Calculated properties

## Cu2Sb-type MnAlGe [P4/nmm, No. 129], neutral manganese vacancy (V_Mn), 24-atom supercell, elemental reference states
PET-OMat-S (machine-learned potential) results
E_f: 1.04 eV

## Ag2CdP2S6, neutral phosphorus-on-silver antisite (P_Ag) in a sheet, supercell size: 33 atoms
HISS results
remark: doubtful
IP: 6.20 eV

## AlB2-type MnB2 [P6/mmm, No. 191], cobalt-for-manganese substitution (Co_Mn), 1 out of 8
r²SCAN results
density of states within about 0.4 eV of the Fermi energy: 0.239 states/eV per atom
spin polarisation near the Fermi level: 28.23 %
M_tot per cell: 1.78 Bohr magnetons
max. atomic spin moment m_s: 3.121 Bohr magnetons

## HfCu2 (10-11) surface [P6/mmm, No. 191], slab thickness = 6.7 Å
HLE17 results
density of states within about 0.2 eV of the Fermi energy: 0.756 states/eV per atom

## ordered Zr0.5Ti0.5O2 (010) surface [P2/c, No. 13], slab thickness = 10.2 Å
GGA-PBEsol results
surface energy: 0.68 J/m2

## Nb2RuTe4 [C2/m]
r²SCAN results
density of states within about 0.2 eV of the Fermi energy: 0.413 states/eV per atom

## Pt5AgZn6 (010) surface [Cmmm, No. 65], slab thickness = 6.0 Å
WC results
remark: doubtful
electron work function: 4.69 eV

## YPS [Pnma, No. 62], titanium-for-yttrium substitution (Ti_Y) (site 2 of 2), 1 out of 16
r²SCAN results
lattice parameter along the a axis: 5.341 Å
cell parameter along the b axis: 5.279 Å
cell length c: 16.66 Å
⟨d⟩ from the doped site to its 9 NNs: 2.813 Å
relative change in mean atomic volume: -2.228 %

## WPtCu (100) surface [P4/nmm, No. 129], slab thickness = 5.5 Å
r²SCAN+rVV10 results
density of states within about 0.2 eV of the Fermi energy: 0.594 states/eV per atom

## Fe2CoPt (100) surface [I-4m2, No. 119], slab thickness = 7.2 Å
HISS results
calculated E_g: 0.00 eV

## Co7Ga [Fm-3m, No. 225], zinc-for-gallium substitution (Zn_Ga), 1 out of 4
GGA-PBEsol results
density of states within about 0.4 eV of the Fermi energy: 1.384 states/eV per atom
spin polarisation near the Fermi level: -57.26 %
M_tot per cell: 40.03 Bohr magnetons
max. atomic spin moment m_s: 1.507 Bohr magnetons

## SnGe11 [C222, No. 21], gallium-for-tin substitution (Ga_Sn), 1 out of 4
HSE results
density of states within about 0.4 eV of the Fermi energy: 0.098 states/eV per atom